DFT results

Hf3Ru4Sn [#47] / r²SCAN / plasma frequency ωp: 1.52 eV / vF,rms: 5.20 ×10⁵ m/s / figure of merit ρ0λ: 117 ×10⁻¹⁶ Ω m² / smallest principal plasma frequency: 1.27 eV / largest principal plasma frequency: 1.93 eV / electrical resistivity times electron mean free path (ρ·λ) for transport along the best axis: 75.8 ×10⁻¹⁶ Ω m²
Ti5Mo4In [P4/mmm] / r²SCAN / plasma frequency ωp: 5.08 eV / vF,rms: 3.69 ×10⁵ m/s / figure of merit ρ0λ: 7.65 ×10⁻¹⁶ Ω m² / smallest principal plasma frequency: 2.67 eV / largest principal plasma frequency: 5.92 eV / electrical resistivity times electron mean free path (ρ·λ) for transport along the best axis: 5.64 ×10⁻¹⁶ Ω m²
Y2Mg3Fe2 [#65] / r²SCAN / plasma frequency ωp: 3.23 eV / vF,rms: 3.85 ×10⁵ m/s / figure of merit ρ0λ: 20.2 ×10⁻¹⁶ Ω m² / smallest principal plasma frequency: 2.03 eV / largest principal plasma frequency: 3.84 eV / electrical resistivity times electron mean free path (ρ·λ) for transport along the best axis: 14.3 ×10⁻¹⁶ Ω m²
YPt2Ge3 [#12] / r²SCAN / plasma frequency ωp: 3.45 eV / vF,rms: 5.82 ×10⁵ m/s / figure of merit ρ0λ: 25.9 ×10⁻¹⁶ Ω m² / smallest principal plasma frequency: 2.26 eV / largest principal plasma frequency: 4.65 eV / electrical resistivity times electron mean free path (ρ·λ) for transport along the best axis: 14.9 ×10⁻¹⁶ Ω m²
Ba3Fe2TcO9 [#164] / r²SCAN+U / plasma frequency ωp: 1.13 eV / vF,rms: 1.48 ×10⁵ m/s / figure of merit ρ0λ: 62.1 ×10⁻¹⁶ Ω m² / smallest principal plasma frequency: 0.07 eV / largest principal plasma frequency: 1.38 eV / electrical resistivity times electron mean free path (ρ·λ) for transport along the best axis: 41.5 ×10⁻¹⁶ Ω m²
V4Rh4Ir5 [#87] / r²SCAN / plasma frequency ωp: 3.40 eV / vF,rms: 2.73 ×10⁵ m/s / figure of merit ρ0λ: 12.8 ×10⁻¹⁶ Ω m² / smallest principal plasma frequency: 3.14 eV / largest principal plasma frequency: 3.86 eV / electrical resistivity times electron mean free path (ρ·λ) for transport along the best axis: 9.75 ×10⁻¹⁶ Ω m²
Sc2InO [Cmcm] / r²SCAN / plasma frequency ωp: 2.75 eV / vF,rms: 3.48 ×10⁵ m/s / figure of merit ρ0λ: 24.1 ×10⁻¹⁶ Ω m² / smallest principal plasma frequency: 1.75 eV / largest principal plasma frequency: 3.53 eV / electrical resistivity times electron mean free path (ρ·λ) for transport along the best axis: 14.7 ×10⁻¹⁶ Ω m²
MnPd5Sb [#123] / r²SCAN / plasma frequency ωp: 4.90 eV / vF,rms: 7.69 ×10⁵ m/s / figure of merit ρ0λ: 16.6 ×10⁻¹⁶ Ω m² / smallest principal plasma frequency: 4.54 eV / largest principal plasma frequency: 5.54 eV / electrical resistivity times electron mean free path (ρ·λ) for transport along the best axis: 13.3 ×10⁻¹⁶ Ω m²
Ba5SbP2 [#140] / r²SCAN+rVV10 / plasma frequency ωp: 0.52 eV / vF,rms: 2.19 ×10⁵ m/s / figure of merit ρ0λ: 424 ×10⁻¹⁶ Ω m² / smallest principal plasma frequency: 0.44 eV / largest principal plasma frequency: 0.55 eV / electrical resistivity times electron mean free path (ρ·λ) for transport along the best axis: 387 ×10⁻¹⁶ Ω m²
ZrPd2Bi [#123] / r²SCAN / plasma frequency ωp: 4.92 eV / vF,rms: 7.34 ×10⁵ m/s / figure of merit ρ0λ: 16.5 ×10⁻¹⁶ Ω m² / smallest principal plasma frequency: 3.30 eV / largest principal plasma frequency: 5.56 eV / electrical resistivity times electron mean free path (ρ·λ) for transport along the best axis: 13.7 ×10⁻¹⁶ Ω m²
V4Mo5 [C2/m] / r²SCAN / plasma frequency ωp: 5.84 eV / vF,rms: 5.85 ×10⁵ m/s / figure of merit ρ0λ: 9.05 ×10⁻¹⁶ Ω m² / smallest principal plasma frequency: 5.59 eV / largest principal plasma frequency: 6.22 eV / electrical resistivity times electron mean free path (ρ·λ) for transport along the best axis: 8.16 ×10⁻¹⁶ Ω m²
IrPd2Zn4 [I4/mmm] / r²SCAN / plasma frequency ωp: 5.59 eV / vF,rms: 8.47 ×10⁵ m/s / figure of merit ρ0λ: 14.0 ×10⁻¹⁶ Ω m² / smallest principal plasma frequency: 4.79 eV / largest principal plasma frequency: 6.92 eV / electrical resistivity times electron mean free path (ρ·λ) for transport along the best axis: 9.43 ×10⁻¹⁶ Ω m²
ordered SrIn0.5Ga0.5 [#11] / r²SCAN / plasma frequency ωp: 0.76 eV / vF,rms: 2.42 ×10⁵ m/s / figure of merit ρ0λ: 225 ×10⁻¹⁶ Ω m² / smallest principal plasma frequency: 0.44 eV / largest principal plasma frequency: 0.91 eV / electrical resistivity times electron mean free path (ρ·λ) for transport along the best axis: 174 ×10⁻¹⁶ Ω m²
Sr2Mg3Zn4Al [P-4m2] / r²SCAN / plasma frequency ωp: 4.83 eV / vF,rms: 6.20 ×10⁵ m/s / figure of merit ρ0λ: 14.2 ×10⁻¹⁶ Ω m² / smallest principal plasma frequency: 3.38 eV / largest principal plasma frequency: 5.41 eV / electrical resistivity times electron mean free path (ρ·λ) for transport along the best axis: 11.4 ×10⁻¹⁶ Ω m²
Ba2ScPt4Ga3 [P-4m2] / r²SCAN / plasma frequency ωp: 3.62 eV / vF,rms: 4.36 ×10⁵ m/s / figure of merit ρ0λ: 18.0 ×10⁻¹⁶ Ω m² / smallest principal plasma frequency: 1.98 eV / largest principal plasma frequency: 4.21 eV / electrical resistivity times electron mean free path (ρ·λ) for transport along the best axis: 13.7 ×10⁻¹⁶ Ω m²
Ti4TaBi [#2] / r²SCAN / plasma frequency ωp: 2.03 eV / vF,rms: 2.11 ×10⁵ m/s / figure of merit ρ0λ: 27.4 ×10⁻¹⁶ Ω m² / smallest principal plasma frequency: 1.73 eV / largest principal plasma frequency: 2.38 eV / electrical resistivity times electron mean free path (ρ·λ) for transport along the best axis: 20.7 ×10⁻¹⁶ Ω m²